Computed values

Compound, Space group, Functional, Mean energy to give off all its H2 [eV per molecule], Mass that it can give off as H2 [%]
β-KSiH3, Pnma, r²SCAN, 0.57, 4.31
CeSc(BH4)6, Fm-3, r2SCANh, 0.34, 8.83